DFT results

1. Sc3CrN (space group Pm-3m): LDA+SOC (remark: not the ground state) density of electronic states g(E) within roughly 0.2 eV on either side of the Fermi level 1.397 states/eV per atom, largest on-site spin moment 3.333 Bohr magnetons
2. Fe3CoPdCu (space group P3m1, no. 156): r2SCAN density of electronic states g(E) within roughly 0.2 eV on either side of the Fermi level 0.725 states/eV per atom, spin polarization near EF -63.49 %, largest on-site spin moment 3.025 Bohr magnetons, atomic orbital magnetic moment (most magnetic element) 0.054 Bohr magnetons
3. Hf2Te (space group Cmcm, no. 63): AM05 density of electronic states g(E) within roughly 0.2 eV on either side of the Fermi level 0.633 states/eV per atom
4. WTiTe4 (space group Cmm2, no. 35): rSCAN density of electronic states g(E) within roughly 0.2 eV on either side of the Fermi level 0.532 states/eV per atom
5. In5SbAs4 (space group I4/mmm): PBEsol density of electronic states g(E) within roughly 0.2 eV on either side of the Fermi level 0.552 states/eV per atom
6. WNb2Ge2Si4 (space group C2/m, no. 12), +3% strain applied along the [001] axis: WC density of electronic states g(E) within roughly 0.2 eV on either side of the Fermi level 0.281 states/eV per atom
7. Ti3Ru2In3 (space group P-62m, no. 189): HSE06 density of electronic states g(E) within roughly 0.2 eV on either side of the Fermi level 0.556 states/eV per atom
8. Hf3Zr3RhSb2 (space group P-62m, no. 189): HSE06 density of electronic states g(E) within roughly 0.2 eV on either side of the Fermi level 0.424 states/eV per atom
9. Hf4MnFe3 (space group P4/mmm, no. 123), pressurized to 2 GPa: LDA density of electronic states g(E) within roughly 0.2 eV on either side of the Fermi level 0.648 states/eV per atom, largest on-site spin moment 0.000 Bohr magnetons
10. Mg3Pd4Hg2 (space group P-3m1, no. 164): HSE06 density of electronic states g(E) within roughly 0.2 eV on either side of the Fermi level 0.289 states/eV per atom
11. Mg2Co2Si3 (space group C2/m, no. 12): r2SCAN density of electronic states g(E) within roughly 0.2 eV on either side of the Fermi level 0.291 states/eV per atom
12. CaMnAlIn2 (space group P4/mmm), on the lattice of BaMnAlIn2: r2SCAN (remark: doubtful) density of electronic states g(E) within roughly 0.2 eV on either side of the Fermi level 0.391 states/eV per atom, largest on-site spin moment 2.512 Bohr magnetons
13. TaCu (space group P4/mmm, no. 123): LAK density of electronic states g(E) within roughly 0.2 eV on either side of the Fermi level 0.800 states/eV per atom, average vF 5.008 10⁵ m/s
14. SnMoSSe3 (space group Pm, no. 6): optB88-vdW (remark: doubtful: the average over energy may be far from the value at the Fermi level itself, and can even change the other way) density of electronic states g(E) within roughly 0.2 eV on either side of the Fermi level 0.358 states/eV per atom
15. A15 Nb3Pt, under biaxial strain of -1% in the (110) plane: HSE06 density of electronic states g(E) within roughly 0.2 eV on either side of the Fermi level 0.942 states/eV per atom, E_strained − E_unstrained 3.854 meV atom⁻¹, direction-averaged in-plane stress σip (positive for tension) -3.614 GPa
16. NbRu2Cu (space group P4/mmm, no. 123): optB88-vdW density of electronic states g(E) within roughly 0.2 eV on either side of the Fermi level 1.075 states/eV per atom, average vF 3.141 10⁵ m/s